We ran DFT (r2SCAN) on YbNi₂Si₂ (I4/mmm) and found that its lowest plasmon energy ħω_pl is 17.26 eV.
We ran r2SCAN+rVV10 on CoCrS₂ (P4̄m2) and found that its u_rms of Co along c at 298 K is 0.124 Å, its rms displacement of Co perpendicular to c at 298 K is 0.078 Å, its u_rms of Cr along c at 298 K is 0.125 Å, its rms displacement of Cr perpendicular to c at 298 K is 0.074 Å, its u_rms of S along c at 298 K is 0.107 Å and its rms displacement of S perpendicular to c at 298 K is 0.093 Å.
We ran r2SCAN with HSE06 band edges on Sb_{Ge} in Y₄GeO₈ (Pnma) (in the growth that favours it most) and found that its energy of defect formation with the Fermi level at the gap centre is 1.79 eV.
When holes in HgCdSe2 (P3m1) is calculated with HSE06 with spin–orbit coupling, the thermoelectric power (TEP) at 600 K with doping of 1e+18 per cubic centimetre is 492 μV/K, the thermoelectric power (TEP) at 600 K with doping of 1e+19 per cubic centimetre is 385 μV/K, the thermoelectric power (TEP) at 600 K with doping of 1e+20 per cubic centimetre is 203 μV/K and the thermoelectric power (TEP) at 600 K with doping of 1e+21 per cubic centimetre is 77 μV/K.
When I41md NbAs(001) on Fm-3m Fe3Si(100) is calculated with r2SCAN+rVV10 (remark: the work of separation and contact potential missed their lab checks), the separation work is 2.83 J m⁻² and the contact potential difference V_CPD is 0.25 eV.
We ran r2SCAN with HSE06 band edges on V_{Y} in double perovskite Ba₂YSbO₆ and found that its ZPL energy for electron capture by the -2 charge state is 4.46 eV, its reorganisation energy λ for electron capture by a centre of charge -2 is 1.05 eV, its ⟨ħω⟩ (e⁻ capture, initial q = -2) is 51 meV, its lower limit on the Huang–Rhys factor for electron capture by a center of charge -2 is 20.8, its configuration-coordinate crossing-point barrier for electron capture by the -2 charge state is 2.76 eV and its emission peak energy for radiative electron capture in charge state -2 is 3.41 eV.
We ran HSE06 with spin–orbit coupling on electrons in calcium disulfate (CaS₂O₇) (P1̄) and found that its thermoelectric power (TEP) at 600 K with doping of 1e+21 per cubic centimetre is -36 μV/K.
We ran r2SCAN with spin–orbit coupling on NbCoIrZn (F4̄3m) and found that its MAE density is -0.44 MJ/m³ and its magnetocrystalline anisotropy energy is -0.16 meV per magnetic atom.
We ran DFT (r2SCAN) on EuIrSi₃ (I4mm) and found that its u_rms of Eu along c at 298 K is 0.073 Å, its rms displacement of Eu perpendicular to c at 298 K is 0.074 Å, its u_rms of Ir along c at 298 K is 0.057 Å, its rms displacement of Ir perpendicular to c at 298 K is 0.059 Å, its u_rms of Si along c at 298 K is 0.072 Å and its rms displacement of Si perpendicular to c at 298 K is 0.087 Å.
When electrons in BaAl₂Si₂ (Pnma) is calculated with HSE06 with spin–orbit coupling, the thermoelectric power (TEP) at room temperature with doping of 1e+18 per cubic centimetre is 7 μV/K and the thermoelectric power (TEP) at room temperature with doping of 1e+19 per cubic centimetre is 3 μV/K.
We ran r2SCAN+U on BaMo₂O₂(P₂O₇)₂ (P2₁/c) (at 300 K) and found that its cutoff frequency for 50% of the phonon heat transport is 71 cm^-1 and its cutoff frequency for 90% of the phonon heat transport is 274 cm^-1.
When tin dithiocyanate (Sn(SCN)₂) (P1̄) is calculated with r2SCAN+rVV10, the square root of the a-axis mean-square displacement of Sn at 298 K is 0.180 Å, the square root of the b-axis mean-square displacement of Sn at 298 K is 0.147 Å, the u_rms of Sn along c at 298 K is 0.178 Å, the square root of the a-axis mean-square displacement of C at 298 K is 0.178 Å, the square root of the b-axis mean-square displacement of C at 298 K is 0.138 Å and the u_rms of C along c at 298 K is 0.161 Å.